DFT results

Q: What does LAK on r²SCAN geometries give for an In atom (neighbours O at 2.07, 2.10, 2.30, 2.34 and 2.61 Å; nearest metal Ga at 3.04 Å; 2.12 Å from the defect) with the most spin in its sphere at an O vacancy holding two H (charge +1; as H2; the missing O was bonded to 2 In and 1 Ga; nearest metals In at 2.1 Å, Ga at 2.3 Å, In at 3.0 Å, Ga at 3.7 Å and Ga at 3.8 Å) in InGaZnO₄ with an amorphous structure (remark: a learned potential made the glass; it may ionize in a larger cell; this form is never the stable one in HSE06)?
A: The net s spin on the atom (in its PAW sphere) is 0.207 electrons, the net p spin on the atom (in its PAW sphere) is 0.090 electrons and the net d spin on the atom (in its PAW sphere) is -0.008 electrons.